Computed values

K3La2CeO6 (potassium lanthanum cerium oxide) (C2/m)
functional: r²SCAN+U
magnetic moment at the Ce site: 0.93 μ_B

BaLaSi (Pnma)
functional: DFT-r2SCAN
magnetic moment at the Ba site: 0.14 μ_B
magnetic moment at the La site: 0.17 μ_B

K3AmO4 (P2/c)
functional: DFT-r2SCAN
magnetic moment at the Am site: 3.96 μ_B

LiPuF6 (R-3)
functional: r²SCAN+U
magnetic moment at the Pu site: 2.68 μ_B

Tl3MoF7 (Cm)
functional: r²SCAN+U
magnetic moment at the Mo site: 1.17 μ_B

Na4CoPd3O8 (sodium cobalt palladium oxide) (C2/m)
functional: r²SCAN+U
magnetic moment at the Co site: 1.19 μ_B

In6Ge2IrO8 (Fm-3m)
functional: DFT-r2SCAN
magnetic moment at the Ir site: 0.04 μ_B

CsCuPu2S4 (cesium copper plutonium sulfide) (Cmcm)
functional: DFT-r2SCAN
magnetic moment at the Cu site: -0.05 μ_B
magnetic moment at the Pu site: 4.73 μ_B